{"formula": "H-passivated Si0.5Ge0.5(100)-2×1 (one H on every dimer atom) after an uptake of 1.6 HF/nm²", "case": "recoil ejection of SiF2 from the surface, kick along the outward normal to the group SiF2 as a whole, which has 1 Si-Si and 1 Si-Ge bonds to the surface and whose Si lies 1.45 Å below the highest atom, 1.22 nm² cell at 0 K, one trajectory after a recoil of 4.909 eV", "xc": "r2SCAN molecular dynamics", "force pulling the SiF2 back (at 14.8 fs) [eV/Å]": 2.79, "force pulling the SiF2 back (at 29.8 fs) [eV/Å]": 3.29, "force pulling the SiF2 back (at 52.3 fs) [eV/Å]": 2.96, "force pulling the SiF2 back (at 107.8 fs) [eV/Å]": 0.51, "force pulling the SiF2 back (at 236.8 fs) [eV/Å]": -0.06, "force pulling the SiF2 back (at 341.8 fs) [eV/Å]": 0.04}